Simulation summary

titanium solute at the Σ9 (114)[1-10] coincidence-site-lattice symmetric tilt boundary in bcc molybdenum, Mo-site substitution, d = 3.6 Å from the GB plane, GB area per solute 0.84 nm² | r²SCAN (remark: this method missed its lab check) | dopant or impurity segregation energy, bulk Mo substitutional site as zero (negative if trapped): 0.18 eV
Ru at the coincidence interface of Mo(110) with Ti-terminated TiN(111), one solute atom per 0.98 nm², matched at 14:13 surface cells, rotated by 0.8°, TiN strained by 0.2% and -2.7% | PBEsol (remark: not checked against measurements; an idealized interface, with no sites tried inside the TiN) | E_seg at the most favorable segregation site, relative to a substitutional site in bulk Mo (negative if bound): -0.59 eV